IrCoZr2Sb2 [Pm] was studied in r²SCAN shifted to the HSE06 gap, where its refractive index at 589 nm (along b) equals 4.82, its refractive index at 589 nm (along a) equals 4.83 and its refractive index at 589 nm (perpendicular to the ab plane) equals 4.85.
CuBa2IO6 [I4/mmm] was studied in r²SCAN, where its colour CIELAB (L*) equals 51, its colour CIELAB (a*) equals -4, its colour CIELAB (b*) equals 25 and its colour CIELAB (C*) equals 25.